Computed values

Task: estimate the DFT-r2SCAN result for In2LuLi in Fm-3m.
Answer: density 7.57 g/cm³, cohesive energy 3.10 eV/atom and states at Fermi level 0.251 per eV per atom

Task: estimate the DFT-r2SCAN result for Th2SiN4 in P21/m.
Answer: density 8.50 g/cm³ and cohesive energy 6.71 eV/atom

Q: What does DD-r2SCANH with spin-orbit coupling give for scheelite-type RbIO4?
A: The excess of the least direct gap over the band gap by DD-r2SCANH is 0.00 eV.

Q: What does LDA against the same mixture give for Co3B in Pnma (compare: mixture)?
A: The energy in LDA above the mixture of its competing phases is 18 meV per atom.